DFT results

| crystal | system | functional | remark | quadrupole coupling C_Q of ¹⁷O [MHz] |
|---|---|---|---|---|
| amorphous InGaZnO4 of low density (5.53 g/cm³) | O atom (bonded to 1 Ga and 2 Zn at 1.82 to 1.90 Å), defect-free, quenched sample 6 | r2SCAN with semicore states | such values missed their lab check; a learned potential made the glass | 4.12 |